Computed values

Task: estimate the MACE-MPA-0 (machine-learned potential) result for Y2CaSe4 in Fd-3m.
Answer: bulk modulus K 43 GPa